{"compound": "tetragonal strontium thioaluminate", "space_group": "I422", "method": "r2SCAN", "frequency of the lowest Γ-point optical mode (negative values denote imaginary frequencies) [cm⁻¹]": 63.29, "relative permittivity εr (electronic contribution, averaged over directions)": 4.230, "directionally averaged long-wavelength refractive index": 2.057, "optical birefringence (extraordinary minus ordinary)": 0.104}
{"compound": "triclinic In1 P1 S3 Se1", "space_group": "P1", "system": "ε_[001] = -3%, uniaxial", "method": "PBEsol", "theoretical VBM–CBM gap [eV]": 1.89}
{"compound": "trigonal Ca1 Cl1 O6 Tl1", "space_group": "P312", "method": "r2SCAN", "cell volume per atom [Å^3/atom]": 12.7}
{"compound": "monoclinic As1 Cu2 P1 Pt2 S4", "space_group": "Cm", "method": "r2SCAN", "formation enthalpy [eV/atom]": -0.53}
{"compound": "tetragonal Nb4 Si4 Ta1 Ti1", "space_group": "P4/m", "method": "SOGGA", "cell volume per atom [Å^3/atom]": 15.3}
{"compound": "tetragonal Ag1 Cu7", "space_group": "P4/mmm", "method": "PBEsol", "incompressibility [GPa]": 159}
{"compound": "tetragonal Cu1 Pd2 Sc1", "space_group": "I4/mmm", "method": "r2SCAN", "electron-phonon resistivity at 300 K [micro-ohm cm]": 7.4}
{"compound": "monoclinic ordered GaTe₀.₇₅Se₀.₂₅", "space_group": "Pm", "method": "rVV10", "cell volume per atom [Å^3/atom]": 30.2}